HSE03 gives the (001) surface of Pd-Al compound Pd2Al [#62] (11.7 Å thick) (remark: doubtful: it includes the strain energy of another functional's geometry) a γ_surf of 1.71 J m-2.
r²SCAN predicts that the (010) surface of MgBi2O4 (magnesium bismuth oxide) [#12] (6.7 Å thick) has a γ_surf of 0.75 J m-2.
SevenNet-0 (machine-learned potential) gives the (110) surface of Pd-Ni-Al compound Pd4NiAl5 [#123] (6.3 Å thick) a γ_surf of 1.09 J m-2.
HSE06 predicts that the (11-20) surface of CsInBiH (cesium indium bismuth hydride) [#156] (4.8 Å thick) has a γ_surf of 0.28 J m-2.